crystal  space group  case  theory  remark  result
Ba<sub>2</sub>DyNbO<sub>6</sub>  Fm-3m  antimony substituting for niobium, 1 out of 4  DFT-r2SCAN  -  spin polarization near the Fermi level -99.99 %; net μ<sub>spin</sub> per cell 20 μ_B
Sc3RhCo2  P4/mmm  (101) surface, 11.8 Å film  DFT-HSE06  -  spin polarization near the Fermi level 20.65 %; maximum site-projected spin moment 1.889 μ_B
L21 Co<sub>2</sub>FeSi  -  antimony substituting for silicon, 1 out of 8  DFT (LDA)  doubtful  spin polarization near the Fermi level -64.95 %
MnCu<sub>2</sub>In  Fm-3m  (110) slab, slab thickness = 6.5 Å  DFT-HSE06  -  spin polarization near the Fermi level -3.64 %; maximum site-projected spin moment 4.521 μ_B
EuHg  Pm-3m  (110) slab, slab thickness = 8.1 Å  DFT-HSE06  -  spin polarization near the Fermi level -1.92 %; maximum site-projected spin moment 7.049 μ_B
Co<sub>4</sub>NiCu<sub>2</sub>  R3m  (11-20) slab, slab thickness = 4.9 Å  DFT-PBEsol  doubtful  spin polarization near the Fermi level -65.42 %
NiI<sub>3</sub>  R-3  sheet, 2-layer stack  HSE06+D3(BJ)  -  spin polarization near the Fermi level 95.88 %; maximum site-projected spin moment 1.419 μ_B
MnAu<sub>2</sub>Zn  Fm-3m  (110) slab, slab thickness = 8.9 Å  DFT-HSE06  doubtful  spin polarization near the Fermi level -3.96 %
Sc<sub>4</sub>FeCo<sub>3</sub>  I4/mmm  (100) slab, slab thickness = 8.7 Å  DFT-PBEsol  doubtful  spin polarization near the Fermi level -37.66 %
Ti<sub>3</sub>Cu<sub>2</sub>O  P4<sub>1</sub>32  manganese substituting for copper, 1 out of 8  DFT-r2SCAN  -  spin polarization near the Fermi level -4.95 %; maximum site-projected spin moment 3.460 μ_B
GdP  Fm-3m  (110) surface, 10.0 Å film  LDA (VWN)  doubtful  spin polarization near the Fermi level 3.55 %
Ti4NbCo5  P4/mmm  (101) surface, 11.4 Å film  DFT-PBEsol  -  spin polarization near the Fermi level 22.53 %
Co<sub>2</sub>Ni<sub>3</sub>Cu  P-3m1  (0001) slab, slab thickness = 6.1 Å  DFT-r2SCAN  doubtful  spin polarization near the Fermi level -81.13 %
CuAl2O4  Fd-3m  Ir substituting for Al, 25% Ir  DFT-r2SCAN  -  spin polarization near the Fermi level -79.32 %; net μ<sub>spin</sub> per cell 2 μ_B; maximum site-projected spin moment 0.518 μ_B
Mn<sub>2</sub>Co<sub>4</sub>Ga<sub>2</sub>C  I4/mmm  (101) slab, slab thickness = 8.4 Å  DFT-PBEsol  doubtful  spin polarization near the Fermi level -13.93 %
Sc<sub>2</sub>Co<sub>3</sub>Si  P6<sub>3</sub>/mmc  (10-10) slab, slab thickness = 4.3 Å  DFT-PBEsol  doubtful  spin polarization near the Fermi level -34.28 %
Ir2Ni3Pt9Ag2  I4/mmm  -  DFT-r2SCAN  -  spin polarization near the Fermi level -22.76 %; maximum site-projected spin moment 0.979 μ_B
Cu2CeLa3O8  Amm2, orthorhombic  -  DFT-PBEsol  -  spin polarization near the Fermi level 16.14 %; maximum site-projected spin moment 0.136 μ_B; formation energy referenced to the I4/mmm phases of La<sub>2</sub>CuO<sub>4</sub> and Ce<sub>2</sub>CuO<sub>4</sub> -56.36 meV atom⁻¹
CaFe<sub>4</sub>Sb<sub>12</sub>  Im-3  cadmium substituting for antimony, 1 out of 24  DFT (LDA)  doubtful: the result may owe much to the strain of another method's geometry  spin polarization near the Fermi level -38.94 %; net μ<sub>spin</sub> per cell 4.791 μ_B; maximum site-projected spin moment 1.211 μ_B
Y<sub>5</sub>MoWS<sub>12</sub>  C2  -  DFT-r2SCAN  -  spin polarization near the Fermi level 64.22 %; maximum site-projected spin moment 0.791 μ_B
DyTl3  Pm-3m  -  DFT-PBEsol  doubtful  spin polarization near the Fermi level -73.25 %
ScV<sub>2</sub>B<sub>6</sub>  P6/mmm  manganese substituting for vanadium, 1 out of 12  r2SCAN+rVV10  doubtful  spin polarization near the Fermi level 2.73 %; net μ<sub>spin</sub> per cell 4.611 μ_B; maximum site-projected spin moment 3.244 μ_B
V<sub>3</sub>S<sub>4</sub>  P6<sub>3</sub>/m  manganese substituting for vanadium, 1 out of 12  DFT-r2SCAN  doubtful  spin polarization near the Fermi level 0.94 %; net μ<sub>spin</sub> per cell 2.388 μ_B; maximum site-projected spin moment 4.025 μ_B
NaSrRu<sub>2</sub>O<sub>6</sub>  Pmc2<sub>1</sub>  -  DFT-HSE06  doubtful  spin polarization near the Fermi level -99.99 %